At the AM05 level, neutral antisite Ir on the Y sublattice in SrYIr4 [F-43m, no. 216] (pure-element reservoirs, 24-atom supercell) (remark: doubtful: it includes the strain energy of another functional's geometry) shows an E_f of 4.94 eV.
According to SevenNet-0 (machine-learned potential), neutral antisite Mo on the Al sublattice (next to 9 Al and 3 Mo) in MoCuAl10 [P-1, no. 2] (pure-element reservoirs, 36-atom supercell) has an E_f of -0.71 eV.
At the DFT (PBEsol) level, a neutral Rh vacancy (5-fold site) in Ca2Rh3PtSn4 [P-4m2] (30-atom cell, from the pure elements) shows an E_f of 0.94 eV.
According to SevenNet-l3i5 (machine-learned potential), a neutral native Te interstitial in iron germanium telluride (Fe3GeTe2) [P63/mmc, no. 194] (pure-element reservoirs, 36-atom supercell) (remark: doubtful: it includes the strain energy of another functional's geometry) has an E_f of 1.94 eV.
According to r²SCAN+D3(BJ), a neutral Si-site vacancy (10-fold site) in Y5Si3 [I4/mcm, no. 140] (32-atom cell, Y-rich growth conditions) has an E_f of 1.64 eV.
According to DFT (PBEsol), a neutral native K interstitial in K2NaAg3C6N6 [P-31m, no. 162] (pure-element reservoirs, 54-atom supercell) has an E_f of -1.04 eV.
At the HSE06 hybrid DFT level, neutral antisite Re on the Zr sublattice in a sheet of ZrReS4 (pure-element reservoirs, 36-atom supercell) (remark: doubtful: it includes the strain energy of another functional's geometry) shows an E_f of 2.29 eV.
At the r²SCAN+SOC level, a neutral Ta vacancy in TiTaGe [P31m] (27-atom cell, from the pure elements) (remark: doubtful: it includes the strain energy of another functional's geometry) shows an E_f of 2.02 eV.